Simulation summary

Formula  Space group  Theory  Average DOS within approximately ±0.2 eV of the Fermi level [states/eV per atom]
SnSi4C3Ge2  Imm2  GFN1-xTB (tight binding)  0.153